First-principles data

Compound, Case, Functional, Remark, Result
"TiO2 in the rutile structure with Ti partially replaced by La and W (2 and 1, respectively, in 16 formula units)", "lowest-energy configuration found, relaxed to zero stress, space group P1, parent rutile axes with a ≤ b", r2SCAN+rVV10, not checked against measurements; the rutile cell is partly reconstructed; the rutile cell can't hold a distortion that may lower it; undoped rutile TiO2 comes out much too soft; includes local shifts around the defects, average a-axis polar displacement of titanium atoms 0.135 Å; polar displacement parallel to b averaged over titanium sites 0.130 Å; average c-axis polar displacement of titanium atoms 0.139 Å
pristine Mo(110) after an uptake of 1.2 S atoms nm⁻², "recoil ejection of S from the surface, outermost S atom with 4 S-Mo bonds to the surface, recoil along the outward surface normal, 0.84 nm² cell, 0 K", r2SCAN+rVV10 on r2SCAN geometries, the same calculation in r2SCAN missed its lab check on differences between elements' cohesive energies, ΔE for removal of neutral S to infinity (all atoms frozen) 6.52 eV
borosilicate glass with four B to 15 Si (modelled as Si30B8O72), "reaction Si-O + NH3 → Si-NH2 + H-O of one molecule with one Si-O bond, at one 1.61 Å bond picked as typical, with the attacked Si bonded to 4 O, and the leaving O to 2 Si at an angle of 153° to the bond", r2SCAN+rVV10, "barely checked against measurements; the glass is a bond-switching model; probably about 0.2 eV too low, to judge by coupled cluster on molecules", transition-state energy relative to the gas-phase molecule and pristine glass 1.62 eV
"Sc2O3 (bixbyite), (111) surface, no adsorbates", "ligand transfer O* + SOCl2 → O-SOCl* + Cl*, which hands Cl to a top Sc atom (originally bonded to 5 O), surface unit cell of 1.67 nm²", transition-state theory on r2SCAN+rVV10, not checked against measurements; the ligand ends on another atom, "log10(rate/s⁻¹) per free site, from the gas at 1 Torr and 250 °C 4.5; log10(rate/s⁻¹) per free site, from the gas at 1 Torr and 350 °C 3.9; lg(k/s⁻¹) at 150 °C, reactant already adsorbed 6.1; lg(k/s⁻¹) at 250 °C, reactant already adsorbed 7.3; lg(k/s⁻¹) at 350 °C, reactant already adsorbed 8.2"
amorphous indium gallium zinc oxide with an atomic ratio of In:Ga:Zn = 1:2:1, "O atom (bonded to 2 Ga and 1 Zn; 3.48 Å from the defect) at an O vacancy with one H 3.3 Å away (charge -1; as H on metal; the missing O was bonded to 2 Ga and 1 Zn; the metals nearest to the vacant site are In at 1.5 Å, Ga at 1.8 Å, Zn at 2.1 Å, In at 3.2 Å and Ga at 3.3 Å)", HSE06 on r2SCAN geometries, "such values missed their lab check; a learned potential made the glass; metals trap two of the electrons, and in HSE06 such forms are almost never as stable as charge +1", C_Q (e²qQ/h) of ¹⁷O 5.56 MHz
a regular Al-O bond near the interface of amorphous Al2O3 on amorphous Si3N4, "1.1 Å into the amorphous Al2O3 from interface 1, total charge 0, reaction: Al-O + H2 → Al-H + H-O", r2SCAN + harmonic transition-state theory, "one path at one site in one model; only H's modes are counted, with one too many at the saddle; no tunnelling; not checked against measurements", H/D KIE for the forward step at 125 °C 0.9; H/D KIE for the forward step at 400 °C 1.1; deuterium kinetic isotope effect (k_H/k_D) for the backward reaction at 125 °C 1.4; deuterium kinetic isotope effect (k_H/k_D) for the backward reaction at 400 °C 1.2
α-quartz SiO2(10-10) with 7.6 vicinal silanols per nm², "etch step (*O)2SiF2 + HF(g) → (*O)SiF3 + *OH (HF breaking the Si-O back bond; once the site has reacted with 1 HF), 1.31 nm² cell", RPBE//r2SCAN+rVV10, not checked against measurements, energy change on adsorption of the intact reactant (negative if bound) -0.46 eV; ΔE_rxn from isolated reactants to product -0.10 eV; energy of reaction from isolated reactants to product at the most favorable site sampled -0.35 eV
the reaction MoH2Cp2* → MoH2(cyclo[CCHCHCHCH])(Cp)* + H* on Si-terminated tetragonal MoSi2(112) precovered with 3.0 (Cp) per nm², 1.65 nm² cell, harmonic transition-state theory on RPBE//rev-vdW-DF2, "the search may have missed a lower arrangement of the layer; may be too fast, as any rise to the separated fragments isn't counted; the reactant is unbound in this method, so this means little", log10 of the rate constant of the forward reaction in s⁻¹ at 200 °C -3.8; log10 of the rate constant of the forward reaction in s⁻¹ at 300 °C -1.0; log10 of the rate constant of the forward reaction in s⁻¹ at 400 °C 1.0